Calculated properties

compound  system  theory  total spin-up minus spin-down population of the Ge atoms [electrons]  total spin-up minus spin-down population of the O atoms [electrons]  total spin-up minus spin-down population of the Y atoms [electrons]
rutile GeO₂  Ge-site Y, charge 0, spin 1/2, about Cs symmetry  r2SCAN on HSE06 geometries  -0.04  1.04  -0.01